Calculated properties

| Compound | Symmetry | Case | Theory | Remark | Substitution energy [eV] |
|---|---|---|---|---|---|
| Au$_2$BaGaMg | I-4m2 | Au-site Cd, 1-in-10 replacement | DFT-r2SCAN | - | 1.00 |
| TaCo2Al | Fm-3m | W substituting for Al, 1 in 8 | OFR2 | doubtful: it includes the strain energy of another functional's geometry | 2.33 |
| Mg$_2$PdY | Cmcm | Pd-site Pt, 1-in-6 replacement | DFT (LDA) | doubtful: it includes the strain energy of another functional's geometry | -0.73 |
| AlBaCaCu | R3m | Al-site In, 1-in-7 replacement | DFT (LDA) | doubtful: it includes the strain energy of another functional's geometry | -0.12 |
| ScPdNiGa | F-43m | Hf substituting for Sc, 1 in 8 | r2SCAN+SOC | - | 0.29 |
| K2Cu3Ge5O14 | P-1 | In substituting for Ge (site 3 of 3), 1 in 5 | MS0 | doubtful: it includes the strain energy of another functional's geometry | 2.32 |
| Ba$_2$LaNbO$_6$ | C2/m | Nb-site Ag, 1-in-4 replacement | DFT-PBEsol | - | 10.80 |
| In$_2$Mg$_5$Sr | Immm | In-site Ge, 1-in-6 replacement | optB86b-vdW | doubtful: it includes the strain energy of another functional's geometry | -0.49 |
| cubic Laves phase Mg$_2$Th | - | Th-site K, 1-in-8 replacement | TM | doubtful: it includes the strain energy of another functional's geometry | 1.32 |
| CdHg$_3$Se$_3$Te | R3m | Hg-site Zn, 1-in-12 replacement | PET-OMat-S (machine-learned potential) | - | -0.83 |
| Al$_8$Mo$_3$ | C2/m | Al-site Sn (site 2 of 4), 1-in-24 replacement | SevenNet-0 (machine-learned potential) | - | 0.73 |
| Fe3Ge | Pm-3m | Ta substituting for Ge, 1 in 8 | DFT-PBEsol | - | 0.64 |